1. Pd5CdSe (P4/mmm): GGA-PBEsol density of states within about 0.2 eV of the Fermi level 0.275 states/eV per atom
2. Z-phase TaCrN (P4/nmm, no. 129): GGA-PBEsol density of states within about 0.2 eV of the Fermi level 0.343 states/eV per atom
3. scandium disilicide (ScSi2) (P6/mmm, no. 191): PBEsol+U density of states within about 0.2 eV of the Fermi level 0.582 states/eV per atom, mean Fermi velocity 6.084 10⁵ m/s
4. NaAlSi (P-6m2): DFT-LDA density of states within about 0.2 eV of the Fermi level 0.240 states/eV per atom, mean Fermi velocity 4.996 10⁵ m/s
5. InGa3PBi3 (Pmm2, no. 25), fixed InGa3PSb3 cell: SCAN density of states within about 0.2 eV of the Fermi level 0.110 states/eV per atom
6. Re2S3Se (Pm, no. 6): r2SCAN+rVV10 density of states within about 0.2 eV of the Fermi level 0.276 states/eV per atom
7. InSH (P-6m2, no. 187): HISS density of states within about 0.2 eV of the Fermi level 0.159 states/eV per atom, mean Fermi velocity 6.401 10⁵ m/s
8. ZrSb2 (P4/nmm): HSE density of states within about 0.2 eV of the Fermi level 0.347 states/eV per atom